HSE06 gives Cr2O8RbTl3 (space group P2_1/m) a calculated smallest direct band-gap energy E_g,dir of 3.45 eV. r2SCAN+rVV10 predicts that AgAsSe2 (space group R-3m) has a formation energy from the elements of -0.10 eV per atom. In the lab, AgAsSe2 (phase not stated) shows a formation enthalpy of -54.4 kJ/mol (298 K, EMF). r2SCAN predicts that AcPt2 (space group Fd-3m) has a mass density of 16.19 g cm⁻³, an energy relative to competing phases of 45 meV per atom, a cohesive energy (E_coh) of 6.04 eV per atom and a density of states at the Fermi level of 0.24 per eV per atom. r2SCAN gives MgN2Ti (space group Pmmn) a mass density of 3.58 g cm⁻³, an energy relative to competing phases of 38 meV per atom and a cohesive energy (E_coh) of 5.52 eV per atom. HSE06 predicts that CsB(OH)4·2H2O (space group C2) has a calculated energy gap of 6.97 eV. r2SCAN predicts that Cl3InZn (space group R3m) has a magnetization M of 0.00 μB/atom. r2SCAN+rVV10 gives MoRb2Se4 (space group P2_1/m) a mass density of 4.21 g cm⁻³ and a cohesive energy (E_coh) of 3.61 eV per atom. r2SCAN predicts that Ag2LiPt2 (space group R-3m) has a 300 K resistivity of 8-nm-wide square nanowires calculated with the r²SCAN functional of 8.2 μΩ-cm. r2SCAN+rVV10 gives Be2Br3Cl2K (space group Cm) a mass density of 3.07 g cm⁻³ and a cohesive energy (E_coh) of 3.53 eV per atom. linear response in PBEsol gives Zr3Zn (space group Pm-3m) an EPC constant λ of 0.49. the Bethe-Salpeter equation (on r2SCAN's bands) predicts that NaCa2ScO4 (space group Cm) (gap: G0W0) has a BSE binding energy of the lowest singlet exciton of 0.819 eV, a splitting between the lowest singlet and the lowest bright exciton of 399 meV and an E(S_1) − E(T_1) of 23.9 meV. r2SCAN+rVV10 predicts that BPS4 (space group I222) has an electron band mass of 1.05 mₑ.